DFT results

[r2SCAN] ZrTiSiGe in Pm, neutral Si vacancy (next to 2 Ge, 3 Ti and 4 Zr), 32-atom cell, from the pure elements: defect formation energy = 2.27 eV